Task: estimate the DFT-LDA result for a neutral missing Pt atom (v_Pt) (next to 3 La and 6 Sn) in trigonal LaPtSn intermetallic [#157] (27-atom cell, chemical potentials of the pure elements) (remark: doubtful: it includes the strain energy of another functional's geometry).
Answer: defect formation energy 2.44 eV